First-principles data

orthorhombic Ir4CuAl3 [Pmmm] by SG4 → density of states within about 0.2 eV of the Fermi level 0.383 states/eV per atom